DFT results

At the PBE+D3(BJ) level, a two-dimensional (2D) nanosheet of CdSn3O4 (Amm2, No. 38) (2-layer stack) (remark: doubtful) shows an electron affinity of 4.3 eV. According to r2SCAN, the (110) surface of RhAl3 (P4/mmm) (4.0 Å film) has a work function of 4.5 eV.